We ran PBEsol on HSE06 geometries on Cl on O's site next to interstitial H in monoclinic ZrO2 (P21/c) (charge -1, spin 1/2, on the O site with 3 Zr at a mean 2.09 Å, about C1 symmetry, nucleus: Zr with 7 O at 2.05 to 2.28 Å, 3.17 Å from the atom with the most spin) (remark: hardly checked against measurements for such a metal; much of the isotropic part may be the PAW potential's error; the isotropic part is numerically unsure by about 3 MHz; the orbital term is left out, and may be large; the isotropic part lacks core polarization) and found that its isotropic component of the ⁹¹Zr hyperfine tensor is 18.4 MHz.

We ran PBEsol on tin cluster containing 2 atoms, supported on silver(111) (most stable structure located, not reacted with the substrate) (remark: the same calculation in r2SCAN+rVV10 missed its lab check) and found that its −E<sub>form</sub> per atom of the adsorbed cluster, relative to isolated adatoms (positive = stable) is 0.34 eV and its adatom detachment energy (one atom, final state an isolated adatom) is 0.68 eV.

When the gas-phase dissociation Si(OMe)3(dmp) → Si(OMe)3 + dmp (dmp: 3-dimethylaminopropyl) is calculated with B2GP-PLYP-D3(BJ)//ωB97X-D3(BJ) (remark: not checked against measurements), the bond dissociation energy D_0 is 3.96 eV.

We ran DD-r2SCAN on a complex of interstitial hydrogen and a silicon-on-carbon antisite defect (H<sub>i</sub>–Si<sub>C</sub>) in 4H-SiC (No. 186) (C(h) site, total magnetization 1 μ_B (q = 0) and 0 μ_B (q = -1), metastable structure at q = -1) (remark: one charge is never the lowest (negative U); such values missed their lab check) and found that its Franck–Condon energy E<sub>FC</sub> in final charge state 0, from the ground-state geometry of initial charge state -1 is 0.85 eV, its dimensionless Huang–Rhys coupling constant S for the defect relaxing in charge state 0 from its charge -1 geometry is 10, its ħω_eff, charge state q = 0, along the 0/-1 configuration coordinate is 81 meV, its Franck–Condon energy E<sub>FC</sub> in final charge state -1, from the ground-state geometry of initial charge state 0 is 0.85 eV, its dimensionless Huang–Rhys coupling constant S for the defect relaxing in charge state -1 from its charge 0 geometry is 10 and its ħω_eff, charge state q = -1, along the 0/-1 configuration coordinate is 79 meV.

We ran HSE06 on r2SCAN geometries on an O atom (bonded to 3 In and 1 Zn at 2.00 to 2.28 Å) in amorphous In-Zn oxide (In:Zn = 2:1) (defect-free, quenched sample 6) (remark: such values missed their lab check; a learned potential made the glass) and found that its electric quadrupole coupling constant C_Q of the O-17 nucleus is 2.37 MHz.

When the gas-phase dissociative electron attachment e⁻ + SnMe3(OMe) → SnMe3⁻ + OCH3 is calculated with CCSD(T)//ωB97X-D3(BJ) (remark: not checked against measurements), the thermochemical threshold at 0 K is 2.00 eV.

We ran r2SCAN+rVV10 on the reaction Se-Se + H2O → Se-OH + H-Se of one molecule with one Se-Se bond in a-As<sub>2</sub>Se<sub>3</sub> (at one 2.36 Å bond picked as typical, with the attacked Se bonded to 1 Se and 1 As, and the leaving Se to 1 Se and 1 As at an angle of 108° to the bond, at the transition state) (remark: a learned potential made the glass; the highest of 2 saddles) and found that its imag. freq. (rest of host fixed) is 616 cm⁻¹, its attacked selenium to leaving selenium distance is 2.40 Å, its distance from the molecule-derived O to the attacked Se site is 2.10 Å, its distance between the attacking molecule's oxygen and the transferring hydrogen is 1.85 Å and its interatomic distance between the departing Se and the migrating H is 1.53 Å.

When interstitial germanium (Ge<sub>i</sub>) in GaP (in the lowest-energy configuration along its migration path) is calculated with HSE06 (remark: a rival form or path lies close; not checked against measurements), the V<sub>rel</sub> (q = 0) is 26.2 Å3.

We ran r2SCAN with spin–orbit coupling + Boltzmann transport on Nb5B6 (Cmmm) (with the a axis shorter than b) (remark: the same calculation in r2SCAN missed its lab check) and found that its electron-phonon resistivity at 295 K along [100] is 11.1 μΩ cm, its electron-phonon resistivity at 295 K along [010] is 12.3 μΩ cm, its electrical resistivity due to phonon scattering at 295 K, current along c is 14.1 μΩ cm and its direction-averaged phonon-limited resistivity at 295 K is 12.4 μΩ cm.

We ran r2SCAN+rVV10 on a surface O atom (bonded to H and 2 Al, and to Al of the adsorbate; donating 2 H bonds to O; 0.1 Å above the adsorbate-free surface's top heavy atom) beside intact adsorbed AlH3(NEtMe2) on hydroxyl-covered (0001) face of alpha-Al<sub>2</sub>O<sub>3</sub> bearing 15.3 bridged OH groups per square nanometre (surface concentration Γ = 0.73 nm⁻²) and found that its d_O-H is 0.98 Å, its min. O-Al bond distance is 1.89 Å, its longest O-Al bond distance is 2.09 Å, its O(surface)-Al(adsorbate) bond distance is 1.99 Å and its H-to-acceptor separation in the shortest hydrogen bond donated to oxygen is 2.02 Å.

We ran DD-PBE0 on HSE06 geometries on a complex of a vacancy on the oxygen sublattice and substitutional titanium on the hafnium site (V<sub>O</sub>–Ti<sub>Hf</sub>) in hafnon (HfSiO<sub>4</sub>) (charge -1, spin 1/2, about Cs symmetry, nucleus: O with 1 Si at 1.68 Å and 2 Hf at 2.13 to 2.21 Å, 4.47 Å from the atom with the most spin) and found that its isotropic hyperfine parameter a for ¹⁷O is 2.64 MHz, its A<sub>dip</sub>(¹⁷O) (A∥ = A<sub>iso</sub> + 2A_dip) is 0.35 MHz, its ¹⁷O NQCC is -2.57 MHz and its integrated spin magnetization in the atom's Voronoi volume is -0.003 electrons.

When the reaction of aqueous HF with Si(SiH<sub>3</sub>)<sub>3</sub>-H (a cluster model of silicon) that breaks the Si-H bond (1 M etchant, 4 more waters treated explicitly, direct channel with no intermediate adduct, distinct from the lowest-lying path found) is calculated with DLPNO-CCSD(T)/CBS//B3LYP-D4 plus ωB97M-V/SMD solvation (remark: this method missed its lab check), the largest free energy barrier at 25 °C measured from the reactants or any preceding minimum is 116.4 kJ mol⁻¹.

When V_O near the a-La<sub>2</sub>O<sub>3</sub>/a-HfO<sub>2</sub> interface (distance to interface 1 = 3.5 Å, in a-La<sub>2</sub>O<sub>3</sub>, La coordination number 4) is calculated with r2SCAN (remark: one site in one model; one charge is only metastable; the glass itself may hold the carrier; the defect moves or rebonds away from this site; includes a wider rearrangement of the stack; not converged with the cell's size; a lower structure may be missing; the same calculation in HSE06 missed its lab check), the (+2/+1) charge transition level above the a-La<sub>2</sub>O<sub>3</sub> VBM is 3.74 eV.

We ran ωB97M-V//ωB97X-D3(BJ) on the gas-phase addition WO2Cl2 + SiH3N(CH3)2 → WO(N(CH3)2)(SiH3O)Cl2 (remark: not checked against measurements) and found that its H(TS) − H(separated reactants) at 298 K on the singlet (S = 0) surface is -16.9 kJ mol⁻¹.

We ran HSE06 on substitutional gallium on the germanium site (Ga<sub>Ge</sub>) in rutile GeO<sub>2</sub> (No. 136) (spin magnetic moments of 1 and 0 μB in charge states 0 and -1, respectively) (remark: such values missed their lab check) and found that its ħω_eff, charge state q = 0, along the 0/-1 configuration coordinate is 36 meV, its Franck–Condon energy E<sub>FC</sub> in final charge state -1, from the ground-state geometry of initial charge state 0 is 1.32 eV, its dimensionless Huang–Rhys coupling constant S for the defect relaxing in charge state -1 from its charge 0 geometry is 26, its ħω_eff, charge state q = -1, along the 0/-1 configuration coordinate is 44 meV and its full width at half maximum of the emission band at 0 K for electron capture at charge 0 is 0.64 eV.

We ran PBEsol on the band of the O-H stretch of OH bonded to Si (one mode per cell) at the reacting site before the step Ta-O-H* + HfCl4 → Ta-O-HfCl3* + HCl (earlier: TaCl5 binds at O-H and loses Cl as HCl, then H2O replaces the grafted group's Cl with OH, releasing HCl (four times)) on SiO<sub>2</sub>(101) (α-cristobalite, 4.9 single silanols/nm²) (in-plane cell area of 1.6 nm²) (remark: such values missed their lab check in r2SCAN+rVV10) and found that its ω<sub>harm</sub> is 3603 cm⁻¹.

When an O atom (bonded to 4 Ga; 2.93 Å from the defect) at interstitial H (charge -1; as H on metal; nearest metals Ga at 1.5 Å, In at 2.2 Å, Ga at 2.7 Å, Ga at 3.1 Å and Ga at 3.2 Å) in indium gallium oxide (amorphous, 1 In per 5 Ga) is calculated with r2SCAN (remark: not checked against measurements; a learned potential made the glass; usually not the lowest form at this charge; without the cell's charged background, about 0.2 eV higher per unit of positive charge; with the core hole its sign may differ), the O 1s binding energy shift in the initial-state approximation, relative to the O mean in the pristine film is 0.54 eV and the initial-state O 1s core-level shift (CLS) from the same atom's binding energy in the pristine structure is 0.12 eV.

When interstitial hydrogen in amorphous indium magnesium zinc oxide (In:Mg:Zn = 3:1:2) (-1 charge state, H–Zn and H–In bond lengths 1.68 and 1.78 Å, shortest H···O distance 2.42 Å) is calculated with r2SCAN (remark: a learned potential made the glass; this method's wavenumbers just missed their lab check), the harmonic ν<sub>max</sub> of H is 1762 cm⁻¹ and the Q<sub>B</sub>(H) is -0.40 e.

When a Si atom (bonded to 4 Cl, and to 2 N of the surface) of intact adsorbed SiCl4 on (NH<sub>2</sub> + H)/AlN(10-10) (one Al-NH<sub>2</sub> bond per top Al, one N-H bond per top N) (surface concentration Γ = 1.08 nm⁻²) is calculated with PBEsol ΔSCF on r2SCAN+rVV10 geometries (remark: its lab check passed, but had no case like this), the Si 2p3/2 core ionization energy (relative to the vacuum level of the surface with no adsorbate, calibrated using one experimental peak) is 106.47 eV.

We ran r2SCAN+rVV10 on rev-vdW-DF2 geometries on an ordered monolayer of the phosphonic acid C6H7O3P (R-PO(OH)2 → RPO3* + H2, R = phenyl) on pristine (111) facet of Pt (5 × 10¹⁴ molecules/cm², 2 per cell) (remark: not checked against measurements) and found that its per-molecule reaction energy ΔE<sub>r</sub> (from the uncoated surface and gaseous reactant, ΔE<sub>r</sub> < 0 favorable) is -0.47 eV and its work function of the bare surface is 5.83 eV.

When the reaction H2 → H* + H* (dissociative adsorption) on bare cubic TaN(100), distorted (A = 1.54 nm² per surface cell) is calculated with r2SCAN+rVV10 (remark: not checked against measurements; its electronic state is in doubt; other bonds change too; the ideal slab's distortion is peculiar to this cell), the E<sub>ads</sub> of the unreacted molecule (negative = bound) is -0.20 eV and the overall reaction energy, from the separated reactants to the product is -1.17 eV.

When ZnTe (space group F-43m) doped with 2.8×10²⁰ cm⁻³ Cl occupying 1.56% of the Te sublattice (ordered array of charge-neutral dopants, undoped lattice constants from r2SCAN+rVV10) is calculated with r2SCAN (remark: not checked against measurements), the SOC correction to E<sub>F</sub> − E<sub>C</sub> in a rigid-band model of the pristine host at equal electron density is -0.003 eV.

When the aqueous oxidation of the Si-Si bond of SiHF2-SiH3 (a cluster model of silicon) by H2O2 with HF (3 further explicit waters, etchant at 1 mol/L, its parts already together, multistep oxidation) is calculated with PBE0-D3(BJ)/SMD//B3LYP-D4 (remark: this method missed its lab check), the relative Gibbs energy of the pre-reactive complex (25 °C, separated reactants as zero) is 25.4 kJ mol⁻¹, the ΔG(INT) vs. separated reactants (adduct, 25 °C) is 33.6 kJ mol⁻¹, the free energy of the second TS referenced to infinitely separated reactants (2 Si–O bonds form, Si–Si and O–O break) at 25 °C is 48.3 kJ mol⁻¹ and the Gibbs energy ΔG of the post-reactive complex relative to the reactants at infinite separation (25 °C) is -525.7 kJ mol⁻¹.

We ran RPBE at r2SCAN's lattice on Al on Zn's site next to interstitial H in ZnTe (F-43m) (charge 0, C3v symmetry, local vibrational mode: the highest of 3, mainly a stretch of Al-H) and found that its harmonic wavenumber for a supercell of 64 lattice sites with single-k-point sampling is 1713 cm⁻¹.

We ran PBE0-D3(BJ)//ωB97X-D3(BJ) on gaseous Ni(OH)(iPr-amd) (name: (N,N'-diisopropylacetamidinato)(hydroxo)nickel) (remark: not checked against measurements) and found that its vertical IE is 7.39 eV, its AEA is 0.85 eV and its vertical detachment energy of the anion is 1.17 eV.

When oxidation by aqueous HO<sub>2</sub>⁻ of the Si–H bond in silicon modeled as a SiH(SiH<sub>3</sub>)(OH)–H cluster (stepwise oxidation mechanism, 3 additional explicit waters, etchant concentration 1 mol/L) is calculated with ωB97M-V/SMD//B3LYP-D4 (remark: this method missed its lab check; probably too high, as this functional overestimates saddles with a long O-O bond), the G(TS2) − G(separated reactants) for H–O bond making, Si–H and O–O bond breaking and H transfer at 25 °C is 52.8 kJ mol⁻¹.

When surface Ru(CO)<sub>4</sub> splitting into Ru(CO)<sub>3</sub> and CO, all adsorbed, on Ru/Si-terminated CsCl-type RuSi(110) precovered with 14.4 Si per nm² (in-plane cell area 0.97 nm²) is calculated with optB88-vdW//rev-vdW-DF2 (remark: the same calculation in rev-vdW-DF2 missed its lab check on clean surfaces' barriers), the energy of the activated complex relative to the reactant in the gas phase is -1.81 eV.

We ran r2SCAN+rVV10//rev-vdW-DF2 on the reaction MoCl5(g) + 13 SiHCl3(g) → MoSi2(s) + 11 SiCl4(g) + 13/2 H2(g) (remark: this method missed its lab check, putting depositions too far uphill) and found that its reaction energy from total electronic energies is -4.65 eV, its reaction Gibbs energy at 200 °C with all gaseous species at partial pressures of 1 bar is -5.54 eV, its reaction Gibbs energy at 300 °C with all gaseous species at partial pressures of 1 bar is -5.67 eV and its reaction Gibbs energy at 400 °C with all gaseous species at partial pressures of 1 bar is -5.81 eV.

When the gas-phase conversion of WHBr<sub>4</sub> to WH<sub>2</sub>Br<sub>3</sub> via protonolysis by H<sub>2</sub> with release of HBr is calculated with ωB97M-V//ωB97X-D3(BJ) (ωB97X-V for some structures), the Eckart transmission coefficient for the highest-energy transition state at 100 °C is 1.3, the Eckart transmission coefficient for the highest-energy transition state at 200 °C is 1.2, the Eckart transmission coefficient for the highest-energy transition state at 300 °C is 1.1 and the Eckart transmission coefficient for the highest-energy transition state at 400 °C is 1.1.

We ran ωB97M-V/SMD//B3LYP-D4 on the aqueous cleavage of the Si-N bond of Si(OH)F2-NHSiH3 (a cluster model of silicon nitride) by HF2⁻ with NH4⁺ (3 further explicit waters, etchant at 1 mol/L, its parts already together, associative path) (remark: this method missed its lab check) and found that its relative Gibbs energy of the pre-reactive complex (25 °C, separated reactants as zero) is 13.8 kJ mol⁻¹, its Gibbs free energy change at 25 °C from the separated reactants to transition state 1 (Si-F bond-forming step) is 26.8 kJ mol⁻¹, its Gibbs energy change from the separated reactants to the first intermediate (adduct) at 25 °C is 3.1 kJ mol⁻¹, its Gibbs free energy of TS2 (2 H transfers) relative to the separated reactants at 25 °C is 20.8 kJ mol⁻¹, its Gibbs free energy change from the separated reactants to the second intermediate, an adduct, at 25 °C is -7.6 kJ mol⁻¹ and its relative Gibbs energy of the third transition state (Si-O bond formation, 25 °C, separated reactants = 0) is 15.0 kJ mol⁻¹.

We ran LDA on rutile TiO<sub>2</sub> codoped with 1 In_Ti and 1 Cl_O per 16 f.u. (lowest-energy config. found, zero-stress cell, s.g. Cm, ideal-rutile axes a ≤ b, monodomain, const. strain, 0 K) (remark: the same calculation in r2SCAN+rVV10 missed its lab check; the rutile cell can't hold a distortion that may lower it; the cell is polar, so this may be a frozen ferroelectric's response; undoped rutile TiO2 comes out much too soft) and found that its effective k value along c over ±1 MV/cm is 244, its ΔP<sub>c</sub> at 1 MV/cm is 21.49 μC cm⁻² and its volumetric capacitive energy density at 1 MV cm⁻¹ along c is 8.92 J/cm³.

When an In atom (bonded to 6 O; 3.43 Å from the defect) at interstitial H (charge +1; as a hydroxyl; nearest metals Ga at 2.5 Å, In at 2.6 Å, In at 2.9 Å, Ga at 3.1 Å and Ga at 3.2 Å) in indium gallium oxide (amorphous, 1 In per 1 Ga) is calculated with HSE06 on r2SCAN geometries (remark: such values missed their lab check, which had only other elements; a learned potential made the glass), the ¹¹⁵In C_Q is 216 MHz.